First-principles data

r2SCAN+rVV10 gives Tl3BiSb2Te6 [C2/m] a band centre from the valence band top (filled shells, Te 5p) of -2.62 eV. r2SCAN+U+rVV10 predicts that NaTlFe₂Cl₈ [C2/m, #12] has a band centre from the valence band top (filled shells, Cl 3p) of -1.50 eV. r2SCAN+rVV10 predicts that CsCd₂ScBr₈ [C2/m, #12] has a band centre from the valence band top (filled shells, Br 4p) of -1.67 eV. r2SCAN+rVV10 gives KSbSeS [P-1, #2] a band centre from the valence band top (filled shells, Se 4p) of -1.85 eV, an electrons per atom (filled shells, S 3p) of 4.8 and a band centre from the valence band top (filled shells, S 3p) of -2.23 eV. r2SCAN predicts that LiCe(BH4)3Cl [I-43m] has a band centre from the valence band top (filled shells, H 1s) of -4.74 eV, an electrons per atom (filled shells, Cl 3p) of 5.5 and a band centre from the valence band top (filled shells, Cl 3p) of -4.10 eV. r2SCAN+rVV10 gives Rb₂AgScI₆ [Fm-3m, #225] a band centre from the valence band top (filled shells, I 5p) of -1.53 eV. r2SCAN+rVV10 gives CdInSbTe [R3m] a band centre from the valence band top (filled shells, Te 5p) of -2.49 eV. r2SCAN gives FeGa₂Se₂S₂ [C2, #5] a band centre from the valence band top (filled shells, Se 4p) of -3.12 eV, an electrons per atom (filled shells, S 3p) of 4.7 and a band centre from the valence band top (filled shells, S 3p) of -3.58 eV. r2SCAN+rVV10 gives K₂SnS₄ [C2/m, #12] a band centre from the valence band top (filled shells, S 3p) of -2.31 eV. r2SCAN+rVV10 predicts that Bi2Se2S [Pnma] has a band centre from the valence band top (filled shells, S 3p) of -2.22 eV. r2SCAN+rVV10 gives K₂Tl₃InCl₆ [C2/m, #12] a band centre from the valence band top (filled shells, In 5s) of -2.25 eV, an electrons per atom (filled shells, In 5p) of 0.8, an electrons per atom (filled shells, Cl 3p) of 5.6 and a band centre from the valence band top (filled shells, Cl 3p) of -2.64 eV. r2SCAN+rVV10 predicts that KNaPaTe₃ [P2₁/m, #11] has a band centre from the valence band top (filled shells, Te 5s) of -10.59 eV, an electrons per atom (filled shells, Te 5p) of 4.7 and a band centre from the valence band top (filled shells, Te 5p) of -2.17 eV. r2SCAN+rVV10 gives K2PbBr6 [P21/c] a band centre from the valence band top (filled shells, Br 4p) of -0.99 eV. r2SCAN+rVV10 gives PdGeTe₃ [C2/m, #12] a band centre from the valence band top (filled shells, Te 5s) of -11.33 eV, an electrons per atom (filled shells, Te 5p) of 4.1 and a band centre from the valence band top (filled shells, Te 5p) of -2.89 eV. r2SCAN+rVV10 predicts that C₁₀H₉BrRu [P2₁/m, #11] has a band centre from the valence band top (filled shells, Br 4p) of -3.06 eV. r2SCAN+rVV10 gives Fr₂KTlBr₆ [Fm-3m, #225] a band centre from the valence band top (filled shells, Br 4p) of -0.86 eV. r2SCAN+rVV10 predicts that Tl₂YScS₄ [P2/m, #10] has a band centre from the valence band top (filled shells, S 3p) of -2.79 eV. r2SCAN+rVV10 gives KTlIn2Te4 [I422] a band centre from the valence band top (filled shells, In 5s) of -5.38 eV, an electrons per atom (filled shells, In 5p) of 1.7, an electrons per atom (filled shells, Te 5s) of 1.7, a band centre from the valence band top (filled shells, Te 5s) of -10.23 eV, an electrons per atom (filled shells, Te 5p) of 4.5 and a band centre from the valence band top (filled shells, Te 5p) of -1.60 eV. r2SCAN+rVV10 predicts that Ga2Te2IBr [Cm] has a band centre from the valence band top (filled shells, Te 5p) of -2.15 eV, an electrons per atom (filled shells, I 5p) of 5.2, a band centre from the valence band top (filled shells, I 5p) of -1.68 eV, an electrons per atom (filled shells, Br 4p) of 5.3 and a band centre from the valence band top (filled shells, Br 4p) of -2.29 eV. r2SCAN+rVV10 gives Cs2SnTeSe2 [C2/m] a band centre from the valence band top (filled shells, Te 5s) of -9.69 eV, an electrons per atom (filled shells, Te 5p) of 4.8, a band centre from the valence band top (filled shells, Te 5p) of -0.77 eV, an electrons per atom (filled shells, Se 4p) of 4.8 and a band centre from the valence band top (filled shells, Se 4p) of -1.47 eV. r2SCAN+U gives Cs3U2SCl10 [I4/mmm] a band centre from the valence band top (filled shells, S 3p) of -1.64 eV, an electrons per atom (filled shells, Cl 3p) of 5.4 and a band centre from the valence band top (filled shells, Cl 3p) of -2.98 eV. r2SCAN predicts that CdGaAsS [R3m, #160] has a band centre from the valence band top (filled shells, As 4s) of -10.53 eV, an electrons per atom (filled shells, As 4p) of 3.9, a band centre from the valence band top (filled shells, As 4p) of -2.34 eV, an electrons per atom (filled shells, S 3p) of 5.0 and a band centre from the valence band top (filled shells, S 3p) of -3.00 eV. r2SCAN+rVV10 predicts that K₂HgSiS₄ [C2, #5] has a band centre from the valence band top (filled shells, S 3p) of -2.05 eV. r2SCAN+rVV10 gives Rb₂LiGeI₅ [Cmc2₁, #36] a band centre from the valence band top (filled shells, I 5p) of -1.31 eV.